Computed values

interstitial N near the interface of amorphous Al2O3 on amorphous InGaZn4O7, 1.7 Å into the amorphous InGaZn4O7 from interface 1, bonded to 1 Al + 2 O at charge +3, bonded to 1 O + 3 Zn at charge -1, Fermi level at the VBM of amorphous InGaZn4O7, against N2 molecules; HISS (remark: one site in one model; not converged with the cell's size; its depth differs with its charge; not checked against measurements); defect formation energy in charge state +3 -3.68 eV; defect formation energy in charge state +2 -2.04 eV
H_i close to the Si(001)–HfSiO4 boundary, 0.2 Å into the amorphous HfSiO4 from interface 1, the upper (001) face of Si against HfSiO4, bonded to 1 Hf + 1 Si at charge +1, bonded to 1 Si at charge -1, Fermi level at the VBM of Si, against H2 molecules; r2SCAN (remark: one site in one model; includes a wider rearrangement of the stack; not converged with the cell's size; not checked against measurements); defect formation energy in charge state +1 -0.66 eV
zinc on the hafnium site near the interface of a-HfO2 on a-InGaZn4O7, 1.9 Å into amorphous HfO2 from interface 2, site bonded to 8 O, E_F at the VBM of amorphous InGaZn4O7, vs hcp Zn and hcp Hf; HISS (remark: one site in one model; not converged with the cell's size; a hybrid's energy for a metal is a doubtful reference; not checked against measurements); defect formation energy in charge state 0 9.01 eV
substitutional chlorine impurity (Cl_O) in low-density (4.75 g cm⁻³) amorphous InGaZnO4, O site originally coordinated by Zn (2.06 Å) and two In (2.07, 2.09 Å), E_F at the CBM, referenced to ½Cl2 and ½O2; DD-PBE0 (remark: a learned potential made the glass; not checked against measurements; one site in one model; includes a lasting rearrangement of the glass); formation energy in charge state +1 1.58 eV
zinc on the silicon site near the interface of a-SiO2 on a-InGaZnO4, 1.0 Å into the amorphous SiO2 from interface 1, at a site bonded to 4 O, Fermi level at the VBM of amorphous InGaZnO4, against hcp Zn and Si; HSE06 (remark: one site in one model; includes a wider rearrangement of the stack; not converged with the cell's size; a hybrid's energy for a metal is a doubtful reference; not checked against measurements); defect formation energy in charge state +2 5.27 eV; defect formation energy in charge state +1 6.37 eV
O-covered (6.4 atoms/nm²), Al/Ni-terminated NiAl(110) surface with one H adatom added, lateral cell area: 0.94 nm²; r²SCAN+rVV10//rev-vdW-DF2 (remark: the same calculation in rev-vdW-DF2 missed its lab check on clean surfaces; the search may have missed a lower arrangement of the layer); H2(g)-referenced formation energy -0.49 eV; E_ads − E_ads(clean surface), positive if weaker -0.04 eV
AlClI adsorbed on Al/Cu-terminated η2-CuAl(001) (axes b < c < a); r²SCAN+rVV10//rev-vdW-DF2 (remark: the same calculation in rev-vdW-DF2 missed its lab check); ΔE_form (ref. Al(s), HCl(g), HI(g), H2(g)) -3.46 eV
single absorbed water molecule (intact H₂O or 2 OH) in bulk amorphous In-Ga oxide, In:Ga = 1:5, at a site beside a void where it rests at charge 0 as two hydroxyls, with O bonded to Ga at 1.97 Å, Ga at 2.12 Å, and O bonded to Ga at 1.93 Å, In at 2.17 Å, Fermi level at the conduction band minimum, against water vapour; r2SCAN (remark: a learned potential made the glass; not checked against measurements, and a related check on crystals missed; without dispersion; one site in one model); formation energy in charge state 0 -1.17 eV
near-interface V_Si in the Si(001)/SiO2 system, interface model 3, 4-fold Si-coordinated site in Si, 0.5 Å away from interface 1, E_F = E_V(Si), μ from elemental Si; r2SCAN (remark: one site in one model; includes a wider rearrangement of the stack; its rebonding leaves an atom further out short of a bond; not checked against measurements); defect formation energy in charge state -2 3.82 eV
near-interface carbon interstitial in SiO2/4H-SiC(11-20), 0.7 Å into the 4H-SiC from interface 2, bonded to 1 C + 3 Si at charge +2, bonded to 1 C + 3 Si at charge -2, Fermi level at the VBM of 4H-SiC, against graphite; r2SCAN (remark: one site in one model; includes a wider rearrangement of the stack; the defect moves or rebonds away from this site; not checked against measurements); defect formation energy in charge state 0 1.52 eV
HCO on Rh(111) with 1.3 hfac nm⁻² preadsorbed, 1.57 nm² cell, hfac: hexafluoroacetylacetonate; RPBE//rev-vdW-DF2 (remark: the same calculation in rev-vdW-DF2 missed its lab check on clean surfaces); formation energy w.r.t. CH4(g) + H2O(g) + H2(g) 1.94 eV
an O vacancy near the interface of orthorhombic HfO2(100) on amorphous SiO2, 5.7 Å into the amorphous SiO2 from interface 1, at a site bonded to 2 Si, Fermi level at the VBM of orthorhombic HfO2, against O2 molecules; r2SCAN (remark: one site in one model; includes a wider rearrangement of the stack; not converged with the cell's size; not checked against measurements); defect formation energy in charge state -1 10.27 eV; defect formation energy in charge state -2 14.46 eV
Al(CH3)3Cl adsorbed on the Al/Cu-terminated (101) surface of θ-CuAl2; rev-vdW-DF2 (remark: this method missed its lab check); ΔE_form (ref. Al(s), CH4(g), HCl(g), H2(g)) -0.10 eV
N(CH3)2-precovered (3.6 nm⁻²), Al-terminated Al3Ti(110) with adsorbed AlH(CH3), lateral cell area: 1.4 nm²; rev-vdW-DF2 (remark: this method missed its lab check on clean surfaces; the layer rearranges into a higher form than its reference, and a lower one may exist); E_f relative to Al(s) and CH4(g) -0.28 eV; E_ads − E_ads(clean surface), positive if weaker -0.10 eV
cyclo[CH(SiCl)CHCHCHCH]* on Si-terminated HfSi(210) (b < c < a setting); optB88-vdW//rev-vdW-DF2 (remark: the same calculation in rev-vdW-DF2 missed its lab check); E_form using HCl, SiH4, CH4 and H2 gases as references 3.29 eV
AlHBr adsorbate on D0₂₃-type ZrAl3(110), Al termination; rev-vdW-DF2 (remark: this method missed its lab check); E_f relative to Al(s) and HBr(g) -1.91 eV
C2H5 on acac-precovered Ru(0001) (2.5 acac/nm²), 1.59 nm² cell, acac: acetylacetonate; RPBE//rev-vdW-DF2 (remark: the same calculation in rev-vdW-DF2 missed its lab check on clean surfaces); formation energy with CH4(g) and H2(g) as reference states 1.91 eV
zinc on the aluminum site near the interface of a-Al2O3 on a-InGaZnO4, 5.0 Å into the amorphous Al2O3 from interface 1, at a site bonded to 5 O, Fermi level at the VBM of amorphous InGaZnO4, against hcp Zn and fcc Al; r2SCAN (remark: one site in one model; not checked against measurements); defect formation energy in charge state +1 6.11 eV; defect formation energy in charge state 0 6.00 eV
HCO adsorbed on Ir(211) precovered with 1.6 acac per nm², 1.82 nm² cell, acac: acetylacetonate; optB88-vdW//rev-vdW-DF2 (remark: the same calculation in rev-vdW-DF2 missed its lab check on clean surfaces; the layer has a lower arrangement that the search missed; the search may have missed a lower arrangement of the layer); formation energy w.r.t. CH4(g) + H2O(g) + H2(g) 0.64 eV
SiH3SiHSiH3 adsorbed on Si-terminated tetragonal WSi2(112) precovered with 6.4 Br per nm², 1.24 nm² cell; rev-vdW-DF2 (remark: this method missed its lab check on clean surfaces; the surface itself rearranges; the layer rearranges into a higher form than its reference, and a lower one may exist; the layer has a lower arrangement that the search missed); formation energy with SiH4(g) and H2(g) as reference states -0.37 eV; E_ads − E_ads(clean surface), positive if weaker 0.76 eV
interstitial O near the HfO2/GaN(0001) interface, 4.4 Å into the amorphous HfO2 from interface 2, the N face, (000-1), of GaN against HfO2, bonded to 3 Hf + 1 O at charge 0, bonded to 4 Hf at charge -2, Fermi level at the VBM of GaN, against O2 molecules; r2SCAN (remark: one site in one model; includes a wider rearrangement of the stack; not converged with the cell's size; not checked against measurements); defect formation energy in charge state 0 0.26 eV
SiCl2SiCl3 adsorbate on the Si-terminated (011) surface of IrSi (axis setting b < a < c) precovered with 10.2 P atoms per nm², lateral cell area: 1.57 nm²; rev-vdW-DF2 (remark: this method missed its lab check on clean surfaces; the surface itself rearranges; an adsorbed state may be short-lived); formation energy w.r.t. HCl(g) + SiH4(g) + H2(g) -4.73 eV; E_ads − E_ads(clean surface), positive if weaker 1.06 eV
interstitial H near the amorphous SiO2/β-Ga2O3(-201) interface, 5.9 Å into the amorphous SiO2 from interface 2, bonded to 1 O at charge +1, bonded to 1 Si at charge -1, Fermi level at the VBM of β-Ga2O3, against H2 molecules; HISS (remark: one site in one model; not checked against measurements); defect formation energy in charge state 0 2.29 eV
CH3C(CH)CH3 adsorbed on the Al/Ru-terminated RuAl(110) surface; r²SCAN+rVV10//rev-vdW-DF2 (remark: the same calculation in rev-vdW-DF2 missed its lab check; the slab's lower magnetic state isn't used); formation energy with CH4(g) and H2(g) as reference states 2.80 eV